Within HISS+SOC, Hg2 Mg1 Se4 Zn1 (R3m) (+2.4% strain applied along the [0001] axis) is found to have a mean atomic volume of 26.7 Å3/atom.
Within vdW-DF-cx, Mo1 N4 Zn3 (Pmn21) (biaxial ε_∥ = -2%, (001) plane) is found to have a strain-induced change in total energy of 8.273 meV per atom and an average in-plane stress (σ_xx + σ_yy)/2 (tensile > 0) of -5.338 GPa.
Within DSH, As2 Mg1 (I4122) is found to have a calculated E_g^dir of 1.542 eV.
Within PBEsol+DMFT, Pd3Ag2AuO6 (P2/m) is found to have a largest long-lived d-shell local moment in the paramagnetic state of 0.020 μ_B, a max. d-shell μ_inst of 0.856 μ_B and a quasiparticle mass enhancement of 1.015.
Within PBEsol, Ag1 Li1 Si2 Sr1 (I-4m2) (fixed SrAgCuSi2 cell) is found to have a phonon resistivity ρ_ph perpendicular to c at T = 300 K of 17.76 micro-ohm cm, a phonon contribution to the c-axis resistivity at 300 K of 11.94 micro-ohm cm, a λ_ep of 0.362 and an electron mean free path at 300 K of 9.549 nm.
Within HSE06, CuBSe2 (I-42d) (on the lattice of CuBS2) is found to have a calculated E_g^dir of 1.879 eV.
Pd1 Ru1 Zn2 (Cmmm) was studied in vdW-DF-C09, where its calculated band gap equals 0.00 eV.
Within PET-MAD-S 1.6 (machine-learned potential), Al3 In5 Sb8 (R3m) (remark: without LO-TO splitting) is found to have a highest phonon wavenumber at q = 0 (without LO–TO splitting) of 315 cm⁻¹.
Within r2SCAN+D4, Al1 Cu4 Ga1 S6 (Cm) (biaxial ε_∥ = -1.2%, (001) plane) is found to have a DOS near E_F (about ±0.4 eV) of 0.494 states/eV per atom, a strain-induced change in total energy of 2.638 meV per atom and an average in-plane stress (σ_xx + σ_yy)/2 (tensile > 0) of -1.939 GPa.
Ca1 Li1 S3 Sc1 (C2/m) was studied in PBEsol, where its CBM effective mass equals 0.45 mₑ.
N2 Ti1 Zn1 (I-42d) (biaxial ε_∥ = +3%, (001) plane) was studied in r2SCAN, where its mean atomic volume equals 12.2 Å3/atom.
Within HSE06, MoZnAl2 (I4/mmm) is found to have a DOS near E_F (about ±0.2 eV) of 0.052 states/eV per atom.